DFT results

monoclinic Li$_2$TaNbO$_6$ [C2] / BLYP / energy of formation: -2.8 eV per atom
trigonal TiPt$_2$Se$_6$ [P$\bar{3}$m1], neutral Pt vacancy defect, 36-atom host supercell, chemical potentials taken from the elemental phases / optB88-vdW (remark: doubtful: it includes the strain energy of another functional's geometry) / defect formation energy: 2.7 eV